- CoCl2(10-14) with a single extra CoCl2 formula unit, reaction Co* + 2 Cl* + 2 PEt3(g) → CoCl2(PEt3)2(g) at the added Co atom (originally bonded to 4 Cl), cell area 1.49 nm²: RPBE//r2SCAN+rVV10 (remark: not checked against measurements; another spin state is close in energy; its electronic state is in doubt) net reaction energy per atom removed -1.69 eV
- AlN in the flat-layer P6_3/mmc-type hexagonal structure (planarity imposed), with Zn on 8.33% and Zr on 8.33% of cation sites, pinned to the wurtzite polymorph's (0001) surface mesh, biaxial in-plane strain of +3%, cation disorder from a single Al40Zn4Zr4N48 SQS: r2SCAN+rVV10 effective coordination number around N 4.0, mean bond length around N 1.919 Å
- CdS in F-43m, cleavage on the (111) plane, cut between atomic planes 2.54 Å apart, with Cd outermost on one side and S on the other: r2SCAN meta-GGA (remark: may depend on the slab's thickness) decohesion energy for complete rigid separation 2.422 J/m^2
- subsurface interstitial N under the Cu(111) surface, the most weakly bound atom of an adsorbed layer of 9.9 N atoms/nm² (5 per cell), with the others left on the surface, most stable site 2.15 to 4.3 Å deep: rev-vdW-DF2 (remark: the layer reconstructs the surface, and other reconstructions may be lower; metastable, as a structure with two adatoms bonded lies lower) vibrational wavenumber of N in the frozen host (lowest of its three modes) 498 cm⁻¹, middle of the three vibrational frequencies of N (host atoms fixed) 503 cm⁻¹, ν_max(N) (highest of 3 modes, fixed host) 520 cm⁻¹
- hydroxylated (0001)-oriented α-Al2O3 slab with 5.1 singly coordinated and 5.1 bridging OH groups per nm², Hf atom (bonded to 4 Cl, and to 2 O of the surface) of intact adsorbed HfCl4, adsorbed at an areal density of 0.73/nm²: PBEsol ΔSCF on r2SCAN+rVV10 geometries (remark: its lab check passed, but had no case like this; its calibration, in a metal, may not carry over; a bond of the surface opens; less sure for a transition metal in a compound) Hf 4f7/2 BE (vs. E_vac of the adsorbate-free surface, one-point calibration to experiment) 23.11 eV
- HfSiO4 in I41/amd, Si on Hf's site next to a vacancy of Hf, charge -4, C2 symmetry, local vibrational mode: the highest of 3 found about its light atoms, in a phonon gap: RPBE at r2SCAN's lattice (remark: its lab check passed, but had no case like this) harmonic vibrational frequency 778 cm⁻¹
- amorphous InGaZnO4 surface model (OH coverage = 6.9 nm⁻²), band of the rock of CH3 bonded to C (mixed with the twist of CH2 bonded to C and Zn; the higher in wavenumber of 2 such; one mode per cell) at the reacting site after the step O-H* + ZnEt2 → O-ZnEt* + C2H6, simulation cell of 1.2 nm²: r2SCAN+rVV10 (remark: one small patch, and a learned potential made the glass; noisy force constants; the product may have lower forms) relative contribution of the named vibration to the band 44 %
- excess Na atom in non-crystalline Ta50Si20N30, initial guess: largest voids, structure relaxed, mean across sites: r2SCAN meta-GGA (remark: this method missed its lab check; a learned potential made the glass; some hops don't start from their lowest state; an estimate, as the glass settled further at some sites; single hops understate the barrier to diffusion) dissolution energy at the saddle point of the lowest-barrier hop, relative to bulk Na 3.10 eV